Calculated properties

We ran DFT-r2SCAN on Cd4SeO3 in P-43m and found that its density is 6.300 g/cm³, its mean distance to the nearest neighbour is 2.280 Å, its lattice constant a is 5.337 Å, its mean distance from Se to its 4 nearest neighbours is 2.563 Å and its mean distance from O to its 4 nearest neighbours is 2.239 Å.
We ran DFT-r2SCAN on BeCaSnSiP4 in I-4 and found that its density is 2.986 g/cm³, its mean distance to the nearest neighbour is 2.363 Å, its lattice constant a is 5.545 Å, its lattice constant c is 11.57 Å and its mean distance from the Ca site to its 4 nearest neighbours is 2.695 Å.
We ran DFT-r2SCAN on ordered GaAs0.875Sb0.125 in P-4m2 and found that its density is 5.326 g/cm³, its mean distance to the nearest neighbour is 2.462 Å, its lattice constant a is 8.107 Å, its lattice constant c is 5.713 Å and its mean distance from the Ga site to its 4 nearest neighbours is 2.480 Å.
When Sc4BiSb3Te4 in I4mm is calculated with DFT-r2SCAN, the density is 6.263 g/cm³, the mean distance to the nearest neighbour is 2.955 Å, the lattice constant a is 5.798 Å, the lattice constant c is 19.95 Å and the mean distance from the Te site to its 5 nearest neighbours is 2.914 Å.
When CsKAs2O4 in C2 is calculated with DFT-r2SCAN, the density is 3.942 g/cm³, the mean distance to the nearest neighbour is 2.046 Å, the lattice constant a is 7.434 Å, the lattice constant c is 5.250 Å, the β of the conventional cell is 120.1 ° and the mean distance from the As site to its 4 nearest neighbours is 1.933 Å.
When ordered In0.25Al0.5Ga0.25Sb in I-4 is calculated with DFT-r2SCAN, the density is 4.917 g/cm³, the mean distance to the nearest neighbour is 2.690 Å, the lattice constant a is 6.257 Å, the lattice constant c is 12.52 Å, the mean distance from Al to its 4 nearest neighbours is 2.677 Å and the mean distance from Ga to its 4 nearest neighbours is 2.673 Å.
When Sr2Cu2MgO2S2 in I4/mmm is calculated with DFT-r2SCAN, the density is 4.990 g/cm³, the mean distance to the nearest neighbour is 2.311 Å, the lattice constant a is 4.000 Å, the lattice constant c is 17.58 Å and the mean distance from the Mg site to its 4 nearest neighbours is 2.000 Å.
When Ba2SrHf3O9 in P-3m1 is calculated with DFT-PBEsol, the density is 8.123 g/cm³, the mean distance to the nearest neighbour is 2.238 Å, the lattice constant a is 5.857 Å, the lattice constant c is 7.168 Å and the mean distance from the Hf site to its 6 nearest neighbours is 2.070 Å.
We ran DFT-PBEsol on alpha-RuP4 in P21/c and found that its density is 4.922 g/cm³, its mean distance to the nearest neighbour is 2.212 Å, its lattice constant a is 4.663 Å, its lattice constant b is 4.658 Å, its lattice constant c is 7.084 Å and its β of the conventional cell is 99.43 °. When it is measured, the density is 4.86 g/cm³ (r (CdP4 type), 298 K, X-ray density).
We ran DFT-HSE06 on ordered In0.25Ga0.75As in Cm and found that its density is 5.336 g/cm³, its mean distance to the nearest neighbour is 2.476 Å, its lattice constant a is 13.57 Å, its lattice constant b is 4.090 Å, its lattice constant c is 7.099 Å and its β of the conventional cell is 99.94 °.
We ran DFT-r2SCAN on SnHg2ZnTe4 in R3m and found that its density is 6.309 g/cm³, its mean distance to the nearest neighbour is 2.806 Å, its lattice constant a is 4.545 Å, its lattice constant c is 48.37 Å and its mean distance from the Sn site to its 4 nearest neighbours is 3.135 Å.
We ran DFT-r2SCAN on ordered Cs0.5Li0.5ZnP in P-3m1 and found that its density is 4.304 g/cm³, its mean distance to the nearest neighbour is 2.642 Å, its lattice constant a is 4.070 Å, its lattice constant c is 8.945 Å and its mean distance from the Li site to its 12 nearest neighbours is 2.794 Å.